Calculated properties

| Crystal | Symmetry | Case | Functional | Remark | Result |
|---|---|---|---|---|---|
| tetragonal Ba10LaMg | I4/mmm | - | DFT-PBEsol | - | density of states within about 0.4 eV of the Fermi energy 1.590 states/eV per atom |
| In4GaAsSb4 | R3m | - | DFT-PBEsol | - | density of states within about 0.2 eV of the Fermi energy 0.044 states/eV per atom; Hill-averaged shear modulus G_H 22.56 GPa; VRH-averaged elastic modulus E 58.20 GPa; single-crystal elastic constant C11 79.34 GPa; single-crystal elastic constant C12 31.04 GPa; single-crystal elastic constant C13 26.74 GPa |
| monoclinic Ba3SSe2 | C2/c | - | WC | doubtful: it includes the strain energy of another functional's geometry | ΔH_f -2.25 eV atom⁻¹ |
| cubic MgNiCuZn | F-43m | at 7.5 GPa | DFT-PBEsol | - | wavenumber of the lowest-lying optical phonon at the Brillouin zone centre (negative if imaginary) 161.2 cm⁻¹ |
| monoclinic LuSc3C2Cl4 | Pm | - | MS-PBEl | - | computed bandgap 1.03 eV |
| orthorhombic Ru2IrCuAl2 | F222 | - | DFT-PBEsol | - | wavenumber of the lowest-lying optical phonon at the Brillouin zone centre (negative if imaginary) -85.44 cm⁻¹ |
| orthorhombic Zn4AlGa3O10 | Fmm2 | - | hybrid DFT (HSE06) | - | computed lowest direct bandgap 2.422 eV |
| orthorhombic HfSnO4 | Cmmm | at 3 GPa | DFT (r2SCAN) | - | distance from tin to the furthest atom in its first coordination sphere 2.071 Å; ΔV/V_0 -1.328 % |
| Hg5S3Se2 | R3m | - | DFT (r2SCAN) | - | crystal density 7.613 g/cm³; mean nearest-neighbour (NN) spacing 2.597 Å; lattice parameter a 4.262 Å; lattice parameter c 52.30 Å; ⟨d_NN⟩ (Hg site, 4-fold coordination) 2.613 Å |
| tetragonal ZrAuGa2 | P4/mmm | - | PET-OMat-S (machine-learned potential) | - | Hill-averaged shear modulus G_H 45.65 GPa; VRH-averaged elastic modulus E 119.9 GPa; single-crystal elastic constant C11 151.0 GPa; single-crystal elastic constant C12 95.11 GPa; single-crystal elastic constant C13 75.29 GPa; single-crystal elastic constant C33 168.8 GPa |
| BiAsSe3 | R3m | - | MACE-MPA-0+D3(BJ) (machine-learned potential) | - | incompressibility 44 GPa |
| rhombohedral Au3In2Sn | R32 | - | DFT (r2SCAN) | - | ΔH_f -0.10 eV atom⁻¹ |
| ScAgZn2 | Fm-3m | - | DFT (LDA) | - | density of states within about 0.2 eV of the Fermi energy 0.348 states/eV per atom; average band velocity magnitude at E_F 6.021 10⁵ m/s |
| monoclinic NiAlF6 | C2/m | - | hybrid DFT (HSE06) | doubtful: it includes the strain energy of another functional's geometry | ΔH_f -2.74 eV atom⁻¹ |
| PbHg3SeTe3 | R3m | - | PET-OMat-S (machine-learned potential) | without LO-TO splitting | highest optical phonon frequency at Γ 138 cm⁻¹ |
| LaPdZn2Si | I4mm | - | DFT-PBEsol | - | ΔH_f -0.62 eV atom⁻¹ |